Simulation summary

Calculations on a metal with a share of the trapped electrons at an O vacancy (charge 0) in amorphous Ga-Zn-O with Ga:Zn = 1:5 with LAK on r2SCAN geometries (remark: such values missed their lab check; a learned potential made the glass) yield an absolute ⁷¹Ga C_Q (mean of 4 sites where that metal is Ga) of 15.1 MHz, a lowest absolute value of e²qQ/h (C_Q) for ⁷¹Ga among 4 such sites occupied by gallium of 9.8 MHz, a largest absolute ⁷¹Ga NQCC (C_Q) across 4 sites where that atom is Ga of 18.7 MHz and a 1σ scatter in the magnitude of C_Q(⁷¹Ga) over 4 sites occupied by Ga of 3.8 MHz.

With HSE06 on r2SCAN geometries, we obtain for a metal with a share of the trapped electrons at an O vacancy (charge 0) in amorphous In-Ga-O with In:Ga = 3:1 (remark: such values missed their lab check; a learned potential made the glass; some sites may ionize in a larger cell) an absolute ⁷¹Ga C_Q (mean of 9 sites where that metal is Ga) of 16.9 MHz, a lowest absolute value of e²qQ/h (C_Q) for ⁷¹Ga among 9 such sites occupied by gallium of 10.6 MHz, a largest absolute ⁷¹Ga NQCC (C_Q) across 9 sites where that atom is Ga of 22.8 MHz and a 1σ scatter in the magnitude of C_Q(⁷¹Ga) over 9 sites occupied by Ga of 4.4 MHz.

Calculations on a metal with a share of the trapped electrons at an O vacancy (charge 0) in non-crystalline In–Ga–Zn oxide with [In]:[Ga]:[Zn] = 1:4:1 with HSE06 on r2SCAN geometries (remark: such values missed their lab check; a learned potential made the glass; some sites include a lasting rearrangement of the glass) yield an absolute ⁷¹Ga C_Q (mean of 13 sites where that metal is Ga) of 19.5 MHz, a lowest absolute value of e²qQ/h (C_Q) for ⁷¹Ga among 13 such sites occupied by gallium of 9.4 MHz, a largest absolute ⁷¹Ga NQCC (C_Q) across 13 sites where that atom is Ga of 33.2 MHz, a 1σ scatter in the magnitude of C_Q(⁷¹Ga) over 13 sites occupied by Ga of 7.8 MHz, a size of the quadrupole coupling C_Q of ⁷¹Ga (mean over the 9 sites where it's bonded to 3 O) of 22.0 MHz and a size of the quadrupole coupling C_Q of ⁷¹Ga (mean over the 4 sites where it's bonded to 4 O) of 13.8 MHz.

Calculations on a metal with a share of the trapped electrons at an O vacancy holding one H (charge -1; with two electrons trapped on metals) in melt-quenched amorphous InGaZnO₄ (quench rate 3 K/ps) with HSE06 on r2SCAN geometries (remark: such values missed their lab check; a learned potential made the glass; most sites may ionize in a larger cell; some sites include a lasting rearrangement of the glass; most sites are probably less stable than at charge +1) yield an absolute ⁷¹Ga C_Q (mean of 14 sites where that metal is Ga) of 23.7 MHz, a lowest absolute value of e²qQ/h (C_Q) for ⁷¹Ga among 14 such sites occupied by gallium of 8.9 MHz, a largest absolute ⁷¹Ga NQCC (C_Q) across 14 sites where that atom is Ga of 53.0 MHz and a 1σ scatter in the magnitude of C_Q(⁷¹Ga) over 14 sites occupied by Ga of 11.2 MHz.

With LAK on r2SCAN geometries, we obtain for the nearest metal to an H on metal at interstitial H (charge -1) in amorphous Ga-Zn oxide (Ga:Zn = 5:1) (remark: such values missed their lab check; a learned potential made the glass; some sites include a lasting rearrangement of the glass; most sites probably have a lower form) an absolute ⁷¹Ga C_Q (mean of 7 sites where that metal is Ga) of 22.5 MHz, a lowest absolute value of e²qQ/h (C_Q) for ⁷¹Ga among 7 such sites occupied by gallium of 10.4 MHz, a largest absolute ⁷¹Ga NQCC (C_Q) across 7 sites where that atom is Ga of 35.7 MHz, a 1σ scatter in the magnitude of C_Q(⁷¹Ga) over 7 sites occupied by Ga of 9.4 MHz, a size of the quadrupole coupling C_Q of ⁷¹Ga (mean over the 3 sites where it's bonded to 3 O and 1 H) of 18.1 MHz and a size of the quadrupole coupling C_Q of ⁷¹Ga (mean over the 3 sites where it's bonded to 4 O and 1 H) of 24.4 MHz.

With HSE06 on r2SCAN geometries, we obtain for the nearest metal to an H on metal at interstitial H (charge -1) in amorphous In-Ga-Zn oxide (In:Ga:Zn = 3:1:2) (remark: such values missed their lab check; a learned potential made the glass; some sites aren't minima in HSE06; some sites include a lasting rearrangement of the glass; most sites probably have a lower form) an absolute ⁷¹Ga C_Q (mean of 4 sites where that metal is Ga) of 19.5 MHz, a lowest absolute value of e²qQ/h (C_Q) for ⁷¹Ga among 4 such sites occupied by gallium of 8.0 MHz, a largest absolute ⁷¹Ga NQCC (C_Q) across 4 sites where that atom is Ga of 28.7 MHz and a 1σ scatter in the magnitude of C_Q(⁷¹Ga) over 4 sites occupied by Ga of 8.6 MHz.

Calculations on the nearest metal to an H on metal at an O vacancy holding two H (charge 0) in non-crystalline In–Ga–Zn oxide with [In]:[Ga]:[Zn] = 1:3:2 with HSE06 on r2SCAN geometries (remark: such values missed their lab check; a learned potential made the glass; some sites aren't minima in HSE06; some sites include a lasting rearrangement of the glass) yield an absolute ⁷¹Ga C_Q (mean of 8 sites where that metal is Ga) of 18.6 MHz, a lowest absolute value of e²qQ/h (C_Q) for ⁷¹Ga among 8 such sites occupied by gallium of 8.5 MHz, a largest absolute ⁷¹Ga NQCC (C_Q) across 8 sites where that atom is Ga of 28.9 MHz and a 1σ scatter in the magnitude of C_Q(⁷¹Ga) over 8 sites occupied by Ga of 8.0 MHz.

Calculations on a metal with a share of the trapped electrons at an O vacancy (charge 0) in non-crystalline In–Ga–Zn oxide with [In]:[Ga]:[Zn] = 2:1:1 with HSE06 on r2SCAN geometries (remark: such values missed their lab check; a learned potential made the glass; some sites may ionize in a larger cell) yield a largest absolute ⁷¹Ga NQCC (C_Q) across 16 sites where that atom is Ga of 32.9 MHz and a 1σ scatter in the magnitude of C_Q(⁷¹Ga) over 16 sites occupied by Ga of 5.6 MHz.

With LAK on r2SCAN geometries, we obtain for the nearest metal to an H on metal at an O vacancy holding two H (charge 0) in amorphous form of Ga₂O₃ (remark: such values missed their lab check; a learned potential made the glass) an absolute ⁷¹Ga C_Q (mean of 8 sites where that metal is Ga) of 20.1 MHz, a lowest absolute value of e²qQ/h (C_Q) for ⁷¹Ga among 8 such sites occupied by gallium of 4.7 MHz, a largest absolute ⁷¹Ga NQCC (C_Q) across 8 sites where that atom is Ga of 40.6 MHz and a 1σ scatter in the magnitude of C_Q(⁷¹Ga) over 8 sites occupied by Ga of 11.3 MHz.

With HSE06 on r2SCAN geometries, we obtain for the nearest metal to an H on metal at interstitial H (charge -1) in non-crystalline In–Ga–Zn oxide with [In]:[Ga]:[Zn] = 2:2:1 (remark: such values missed their lab check; a learned potential made the glass; some sites include a lasting rearrangement of the glass; most sites probably have a lower form) a largest absolute ⁷¹Ga NQCC (C_Q) across 10 sites where that atom is Ga of 29.9 MHz, a 1σ scatter in the magnitude of C_Q(⁷¹Ga) over 10 sites occupied by Ga of 6.1 MHz, a size of the quadrupole coupling C_Q of ⁷¹Ga (mean over the 3 sites where it's bonded to 3 O and 1 H) of 20.1 MHz and a size of the quadrupole coupling C_Q of ⁷¹Ga (mean over the 6 sites where it's bonded to 4 O and 1 H) of 18.7 MHz.

With LAK on r2SCAN geometries, we obtain for the metal atom (of those within 4 Å) whose 1s level changes most at interstitial H (charge +1) in amorphous In-Ga-O with In:Ga = 1:2 (remark: such values missed their lab check; a learned potential made the glass; some sites include a lasting rearrangement of the glass) an absolute ⁷¹Ga C_Q (mean of 7 sites where that metal is Ga) of 18.8 MHz, a lowest absolute value of e²qQ/h (C_Q) for ⁷¹Ga among 7 such sites occupied by gallium of 6.8 MHz, a largest absolute ⁷¹Ga NQCC (C_Q) across 7 sites where that atom is Ga of 29.0 MHz and a 1σ scatter in the magnitude of C_Q(⁷¹Ga) over 7 sites occupied by Ga of 8.1 MHz.

With HSE06 on r2SCAN geometries, we obtain for a metal with a share of the trapped electrons at interstitial H (charge -1; with two electrons trapped on metals) in amorphous Ga-Zn-O with Ga:Zn = 2:1 (remark: such values missed their lab check; a learned potential made the glass; most sites include a lasting rearrangement of the glass; most sites are probably less stable than at charge +1) an absolute ⁷¹Ga C_Q (mean of 7 sites where that metal is Ga) of 28.4 MHz, a lowest absolute value of e²qQ/h (C_Q) for ⁷¹Ga among 7 such sites occupied by gallium of 22.2 MHz, a largest absolute ⁷¹Ga NQCC (C_Q) across 7 sites where that atom is Ga of 35.2 MHz and a 1σ scatter in the magnitude of C_Q(⁷¹Ga) over 7 sites occupied by Ga of 4.3 MHz.

Calculations on a metal with a share of the trapped electrons at an O vacancy (charge 0) in non-crystalline In–Ga–Zn oxide with [In]:[Ga]:[Zn] = 2:1:2 with HSE06 on r2SCAN geometries (remark: such values missed their lab check; a learned potential made the glass; some sites may ionize in a larger cell) yield a largest absolute ⁷¹Ga NQCC (C_Q) across 11 sites where that atom is Ga of 35.5 MHz, a 1σ scatter in the magnitude of C_Q(⁷¹Ga) over 11 sites occupied by Ga of 6.6 MHz, a size of the quadrupole coupling C_Q of ⁷¹Ga (mean over the 8 sites where it's bonded to 3 O) of 18.4 MHz and a size of the quadrupole coupling C_Q of ⁷¹Ga (mean over the 3 sites where it's bonded to 4 O) of 23.6 MHz.

Calculations on the nearest metal to an H on metal at an O vacancy holding one H (charge -1; with two electrons trapped on metals) in amorphous In-Ga oxide (In:Ga = 1:1) with r2SCAN (remark: such values missed their lab check; a learned potential made the glass; some sites may ionize in a larger cell; most sites are probably less stable than at charge +1) yield an absolute ⁷¹Ga C_Q (mean of 7 sites where that metal is Ga) of 14.9 MHz, a lowest absolute value of e²qQ/h (C_Q) for ⁷¹Ga among 7 such sites occupied by gallium of 8.5 MHz, a largest absolute ⁷¹Ga NQCC (C_Q) across 7 sites where that atom is Ga of 23.8 MHz and a 1σ scatter in the magnitude of C_Q(⁷¹Ga) over 7 sites occupied by Ga of 5.6 MHz.

With HSE06 on r2SCAN geometries, we obtain for a metal with a share of the trapped electrons at an O vacancy (charge 0) in amorphous In-Ga oxide (In:Ga = 1:5) (remark: such values missed their lab check; a learned potential made the glass; some sites include a lasting rearrangement of the glass) an absolute ⁷¹Ga C_Q (mean of 12 sites where that metal is Ga) of 23.3 MHz, a lowest absolute value of e²qQ/h (C_Q) for ⁷¹Ga among 12 such sites occupied by gallium of 9.7 MHz, a largest absolute ⁷¹Ga NQCC (C_Q) across 12 sites where that atom is Ga of 35.5 MHz, a 1σ scatter in the magnitude of C_Q(⁷¹Ga) over 12 sites occupied by Ga of 8.2 MHz, a size of the quadrupole coupling C_Q of ⁷¹Ga (mean over the 8 sites where it's bonded to 3 O) of 24.2 MHz and a size of the quadrupole coupling C_Q of ⁷¹Ga (mean over the 4 sites where it's bonded to 4 O) of 21.7 MHz.

Calculations on the nearest metal to an H on metal at an O vacancy holding one H (charge +1) in non-crystalline In–Ga–Zn oxide with [In]:[Ga]:[Zn] = 1:1:4 with r2SCAN (remark: such values missed their lab check; a learned potential made the glass; some sites include a lasting rearrangement of the glass) yield a largest absolute ⁷¹Ga NQCC (C_Q) across 5 sites where that atom is Ga of 30.9 MHz and a 1σ scatter in the magnitude of C_Q(⁷¹Ga) over 5 sites occupied by Ga of 7.9 MHz.

Calculations on a metal with a share of the trapped electrons at an O vacancy (charge 0) in amorphous Ga-Zn oxide (Ga:Zn = 1:2) with r2SCAN (remark: such values missed their lab check; a learned potential made the glass; some sites include a lasting rearrangement of the glass) yield an absolute ⁷¹Ga C_Q (mean of 9 sites where that metal is Ga) of 22.4 MHz, a lowest absolute value of e²qQ/h (C_Q) for ⁷¹Ga among 9 such sites occupied by gallium of 12.9 MHz, a largest absolute ⁷¹Ga NQCC (C_Q) across 9 sites where that atom is Ga of 29.8 MHz and a 1σ scatter in the magnitude of C_Q(⁷¹Ga) over 9 sites occupied by Ga of 6.5 MHz.

With LAK on r2SCAN geometries, we obtain for a metal with a share of the trapped electrons at an O vacancy (charge 0) in amorphous In-Ga-Zn oxide (In:Ga:Zn = 1:1:2) (remark: such values missed their lab check; a learned potential made the glass; some sites include a lasting rearrangement of the glass) an absolute ⁷¹Ga C_Q (mean of 14 sites where that metal is Ga) of 17.6 MHz, a lowest absolute value of e²qQ/h (C_Q) for ⁷¹Ga among 14 such sites occupied by gallium of 7.6 MHz, a largest absolute ⁷¹Ga NQCC (C_Q) across 14 sites where that atom is Ga of 29.7 MHz and a 1σ scatter in the magnitude of C_Q(⁷¹Ga) over 14 sites occupied by Ga of 6.6 MHz.

Calculations on the metal atom (of those within 4 Å) whose 1s level changes most at interstitial H (charge +1) in amorphous Ga-Zn-O with Ga:Zn = 1:1 with HSE06 on r2SCAN geometries (remark: such values missed their lab check; a learned potential made the glass; some sites include a lasting rearrangement of the glass) yield an absolute ⁷¹Ga C_Q (mean of 5 sites where that metal is Ga) of 16.4 MHz, a lowest absolute value of e²qQ/h (C_Q) for ⁷¹Ga among 5 such sites occupied by gallium of 4.9 MHz, a largest absolute ⁷¹Ga NQCC (C_Q) across 5 sites where that atom is Ga of 25.9 MHz and a 1σ scatter in the magnitude of C_Q(⁷¹Ga) over 5 sites occupied by Ga of 8.0 MHz.

With r2SCAN, we obtain for the nearest metal to an H on metal at an O vacancy holding one H (charge +1) in non-crystalline In–Ga–Zn oxide with [In]:[Ga]:[Zn] = 1:2:1 (remark: such values missed their lab check; a learned potential made the glass; some sites include a lasting rearrangement of the glass) an absolute ⁷¹Ga C_Q (mean of 8 sites where that metal is Ga) of 18.6 MHz, a lowest absolute value of e²qQ/h (C_Q) for ⁷¹Ga among 8 such sites occupied by gallium of 3.8 MHz, a largest absolute ⁷¹Ga NQCC (C_Q) across 8 sites where that atom is Ga of 29.9 MHz and a 1σ scatter in the magnitude of C_Q(⁷¹Ga) over 8 sites occupied by Ga of 8.7 MHz.